First-principles data

| Crystal | Symmetry | Case | Functional | Remark | Valence band maximum below the vacuum level [eV] |
|---|---|---|---|---|---|
| SrH4N2 | I41/amd | (001) face, t_film = 10.9 Å | HSE | - | 4.75 |
| AgBi2S3F | P21/m | (010) face, t_film = 5.9 Å | r2SCAN+D4 | - | 5.26 |
| Ba2AuCuAs2 | P-6m2 | (11-20) face, t_film = 11.0 Å | SG4 | - | 3.21 |
| ThNAt | P4/nmm | 2D sheet, number of layers: 1 | r2SCAN+D3(BJ) | - | 5.88 |
| WMo2Se6 | - | neutral Se-on-Mo antisite (site 1 of 2) in a sheet, 27-atom cell | WC | - | 4.81 |
| Y5SbBi4 | Immm | (100) surface, 4.4 Å film | GGA-PBEsol | - | 4.21 |
| GaCl | C2/m | 2D sheet, 3 layers thick | MS0 | - | 4.87 |
| ordered Rb0.5Li0.5Br | Immm | (100) face, t_film = 4.3 Å | PBEsol+D3 | - | 6.23 |
| CuV2F12 | P-1 | 2D sheet, 2 layers thick | rVV10 | - | 8.27 |
| Nb2Sn3S10 | C2/m | 2D sheet, 2 layers thick | TASK | - | 5.82 |
| ordered Cd0.5Zn0.5O | Pna21 | (100) face, t_film = 8.8 Å | HISS | - | 6.75 |
| Al2GaP2As | Imm2 | (010) surface, 7.8 Å film | LDA | - | 5.62 |
| V2CdCl6 | C2/m | 2D sheet, 2 layers thick | r2SCAN+rVV10 | not the ground state | 5.36 |
| SrCuInSe3 | P21/m | (010) face, t_film = 6.1 Å | GGA-PBEsol | - | 4.38 |
| CuZrF6 | C2/m | (001) face, t_film = 12.4 Å | r2SCAN+rVV10 | - | 8.00 |
| NaHgF3 | R3c | (11-20) face, t_film = 8.8 Å | r2SCAN+D3(BJ)-ATM | - | 7.58 |
| KLiO | Cmce | (001) face, t_film = 12.8 Å | HSE | - | 4.93 |
| Ca2AsI | R-3m | (11-20) surface, 4.3 Å film | AM05 | - | 3.77 |
| BaMgBiH | P4/nmm | (100) surface, 4.7 Å film | HISS | - | 3.50 |
| WSSe | Pnnm | 2D sheet, number of layers: 1 | HSE06+D3 | - | 5.73 |
| AsNbO4 | P-1 | 2D sheet, number of layers: 1 | HISS+SOC | - | 7.75 |
| Cu2HgGeS2Se2 | Fmm2 | (110) face, t_film = 5.6 Å | GGA-PBEsol | - | 5.70 |
| RbCuO2 | Cmcm | (100) face, t_film = 9.7 Å | r²SCAN | - | 3.56 |
| IrAsTe | P213 | (001) face, t_film = 9.2 Å | r²SCAN | - | 4.95 |
| Ga3Al2As2Sb3 | I-4m2 | (100) face, t_film = 8.4 Å | HSE | doubtful: the cells may differ in a second way, such as a distortion that only some of them made, so their differences needn't come from the stated change | 5.11 |
| Mg2AgGaS4 | I-42m | (100) surface, 5.7 Å film | TASK | - | 6.48 |
| Cs2Se | - | (010) slab, thickness ≈ 10 Å, K substituted for the outermost Cs | GGA-PBEsol | - | 3.30 |
| CdI2 | - | 2D sheet | vdW-DF2 | - | 6.63 |
| MgCd3STe3 | R3m | (11-20) face, t_film = 11.2 Å | GGA-PBEsol | - | 5.49 |
| Na4SnSe4 | P-421c | (001) face, t_film = 10.9 Å | vdW-DF3-opt1 | - | 5.81 |
| KSmF4 | Pnma | (001) face, t_film = 15.3 Å | HSE | - | 7.80 |
| RbNbCl6 | R-3m | (11-20) surface, 4.8 Å film | HSE12s | - | 8.54 |